DFT results

According to r²SCAN, BaCu₂Sb₂ [P4/nmm] has an average volume per atom of 23.6 Å³/atom.
According to r²SCAN, Ti₂V₆C₄AsP₃ [Cm] has an average volume per atom of 11.6 Å³/atom.
At the PET-OMat-S (machine-learned potential) level, Ti4SnC2Se [P-6m2] shows an average volume per atom of 14.3 Å³/atom.
At the HISS+SOC level, Sc2ZrCoCu2Al3 [Amm2] shows an average volume per atom of 16.4 Å³/atom.
According to r²SCAN, Mg3RhAl3Si2 [P-62m] has an average volume per atom of 16.9 Å³/atom.
At the LDA level, Fe4NiAl3 [Cmmm] (remark: doubtful) shows an average volume per atom of 10.8 Å³/atom.
According to HSE06+D3, InAl₂Se₃ [C2/m] has an average volume per atom of 27.1 Å³/atom.
According to GGA-PBEsol, Zn₅In₂Te₄Se₄ [C2] has an average volume per atom of 27.3 Å³/atom.
According to GGA-PBEsol, TiTaRuAl₅ [P4/mmm] has an average volume per atom of 15.1 Å³/atom.
According to GGA-PBEsol, BaAs₂Te₂Se₆ [P1̄] has an average volume per atom of 29.3 Å³/atom.
According to GGA-PBEsol, ordered Zr₀.₇₅Ti₀.₂₅NiGe [P4̄3m] has an average volume per atom of 16.0 Å³/atom.
According to GGA-PBEsol, Ba₆ZrO₈ [Fm3̄m] has an average volume per atom of 20.3 Å³/atom.